Computed values

Compound; Symmetry; Method; Maximum ρλ over the transport axes [×10⁻¹⁶ Ω m²]; Spin polarization of the current [%]
LaNi4Rh; Cmmm; DFT (r2SCAN); 13.9; -6